Computed values

| compound | method | remark | formation energy relative to CH₄(g), NH₃(g), SiH₄(g), HF(g) and H₂(g) [eV] |
|---|---|---|---|
| SiFN(CH3)2 adsorbed on Ni/Si-terminated NiSi(010) (axes b < a < c) | optB88-vdW//rev-vdW-DF2 | the same calculation in rev-vdW-DF2 missed its lab check | -1.59 |